Simulation summary

| formula | space group | case | functional | remark | net moment [μB/atom] | expt. |
|---|---|---|---|---|---|---|
| Co2La2O5 | Pbam | - | PBEsol | - | 0.31 | - |
| Pt8Co3 | C2/m | - | r2SCAN | - | 0.80 | - |
| gupeiite (Fe3Si) | - | - | LDA | - | 1.24 | saturation moment per atom = 1.27 μB (D0_3, 6.5 K, bulk, prepared at 800 C) |
| Ta2WMoCo8 | P3m1 | - | BEEF-vdW | - | 0.55 | - |
| CrCdKBr6 | P312 | under biaxial strain of -0.5% in the (0001) plane | SCAN | - | 0.33 | - |
| CuSiF6 | R-3 | - | WC | - | 0.12 | - |
| C5H10N2NiO8 | P-1 | - | BEEF-vdW | - | 0.08 | - |
| D019 Co3W | - | +1.6% biaxial (10-10) strain at constant perpendicular cell length | HSE06 | - | 0.80 | - |
| NiPt3Fe4 | Pmmm | - | AM05 | - | 1.66 | - |
| Ir4Fe11Mn | Pm-3m | under biaxial strain of -0.8% in the (001) plane | OFR2 | - | 2.20 | - |
| RhFeBaO6 | P312 | - | HSE06 | doubtful | 0.11 | - |
| PdNi3Co4 | P2/m | - | OFR2 | - | 1.15 | - |
| EuCsTe2 | P63/mmc | +1.2% [0001] uniaxial strain | PBEsol+SOC | - | 1.55 | - |
| Ru2NpSi2 | I4/mmm | - | PBEsol | - | 0.69 | - |
| Cr2GeN | P63/mmc | - | PBEsol | - | 0.19 | - |
| Mn6SiGeC2 | I-42m | - | LDA | - | 1.03 | - |